HSE06 gives the (101) surface of Ta5Rh4Pd (P4/mmm) (8.4 Å film) a density of states within about 0.2 eV of the Fermi level of 0.559 states/eV per atom.